According to r2SCAN meta-GGA, NaSrTiRuO6 [F-43m, no. 216] has a magnetic moment per atom of 0.00 μB per atom.
According to r2SCAN meta-GGA, Ni2Pt3 [P-3m1] has an atomic volume of 13.9 Å³/atom.
At the r2SCAN meta-GGA level, SmCrCoSi2 [P4/nmm, no. 129] shows an atomic volume of 16.1 Å³/atom.
At the PBEsol+DMFT at 600 K level, AgVF5 [C2/c] (double counting: following, bands: pbesol, kelvin: 600) shows a magnetic-ion share of the DOS at whichever edge of that gap has the smaller share of 0.00 %.
According to r2SCAN meta-GGA, Al4SiC2 [Fd-3m] has an enthalpy of formation of -0.07 eV atom⁻¹.
According to r2SCAN+U, CaCuO2 [Cmmm, no. 65] has a density of 4.79 g/cm3 and an energy relative to competing phases of 54 meV/atom.
At the r2SCAN+rVV10 level, La2VTe5 [Pbam, no. 55] shows an atomic volume of 29.9 Å³/atom.
At the r2SCAN+rVV10 level, InGeSb [C2/m, no. 12] shows a magnetic moment per atom of 0.00 μB per atom.
At the r2SCAN meta-GGA level, Sc2Mo3Si4 [Pnma, no. 62] shows an enthalpy of formation of -0.74 eV atom⁻¹.
According to r2SCAN+rVV10, Co2FeRuS5 [Pca21] has an atomic volume of 16.8 Å³/atom.
At the r2SCAN meta-GGA level, CaSc2Si2 [P21/c, no. 14] shows an enthalpy of formation of -0.69 eV atom⁻¹.
According to r2SCAN meta-GGA, Ti6CrFe5N2 [P4mm] (remark: the magnetic order is undecided) has a magnetic moment per atom of 0.00 μB per atom.
At the r2SCAN meta-GGA level, YMo5 [P21/c] shows a maximum local magnetic moment of 0.16 Bohr magnetons, an abs(P(E_F)) of 3 % and a magnetic energy difference ΔE = E_other − E_FM (lowest-energy other order) of 22 meV per magnetic atom.
At the r2SCAN+U level, CuMgO2 [Cmmm, no. 65] shows an atomic volume of 9.4 Å³/atom.
At the r2SCAN+rVV10 level, Fe2RuPdP4 [Pm, no. 6] shows a density of 7.32 g/cm3, an energy relative to competing phases of 98 meV/atom, a cohesive energy of the solid of 4.85 eV atom⁻¹ and a density of states at the Fermi level of 0.28 per eV per atom.
At the r2SCAN+U level, Fe11O16 [Cc, no. 9] shows a density of 4.91 g/cm3 and an energy relative to competing phases of 66 meV/atom.